Calculations on the band of the bend of OH bonded to Si (mixed with the Si-O stretch of OH bonded to Si; the lower in wavenumber of 2 such; one mode per cell) at the reacting site after the step O-HfCl3* + H2O2 → O-HfCl2(OOH)* + HCl (earlier: HfCl4 binds at O-H and loses Cl as HCl) on α-cristobalite SiO2(101) with a single-silanol density of 4.9 nm⁻² (cell covering 1.6 square nanometres) with PBEsol (remark: not checked against measurements; the product may have lower forms) yield an infrared intensity per cell for polarization perpendicular to the surface of 66 km/mol.